crystal  space group  system  theory  remark  binding energy (positive if they attract) (S_O(+4) + v_O(+2) → S_O–v_O(+6)) [eV]
monoclinic HfO2  P21/c  nearest-neighbor S_O–V_O pair  PBE0  S_O–v_O(+6) is lower with its parts further apart; S_O–v_O(+6) has rearranged away from the named sites; S_O–v_O(+6) may not be converged; the host may rearrange around S_O–v_O(+6); a level of S_O–v_O may be missing  -1.06